At the SevenNet-0 (machine-learned potential) level, Bi substituting for Mo in WMoSe3Te [P3m1] (1 in 4) (remark: doubtful: it includes the strain energy of another functional's geometry) shows a substitution energy of 2.61 eV.

According to WC, an I-for-S substitution in a sheet of molybdenum disulphide (MoS2) (I doping level: 4.17%) has a calculated widest gap near the Fermi level of 1.341 eV and a calculated gap between filled and empty levels of 0.000 eV.

According to PBE+D3(BJ), Sb4S3Te3 [Cm, #8] has a volume of 27.7 Å³/atom.

According to PBE, the (100) facet of Co2GeSi [P21, #4] (4.5 Å slab) (remark: doubtful: it includes the strain energy of another functional's geometry) has a surface energy of 1.39 J/m2.

According to PBE, the (001) surface of B20 RhGe [P213] (4.8 Å film) (remark: doubtful) has a density of states within about 0.2 eV of the Fermi level of 0.386 states/eV per atom.

At the PBEsol level, the (001) facet of NaCl-type thorium monoantimonide (9.4 Å slab) shows a work function of 3.33 eV.

At the PBE level, the (110) facet of 3C-silver (7.1 Å slab) (remark: doubtful: it includes the strain energy of another functional's geometry) shows a surface energy of 0.82 J/m2. Measurements on Ag (Fm-3m) find a mean surface energy of 1.14 J/m².

According to SevenNet-l3i5 (machine-learned potential), the (10-10) facet of TaNbN2 [P-3m1, #164] (10.1 Å slab) has a surface energy of 1.33 J/m2.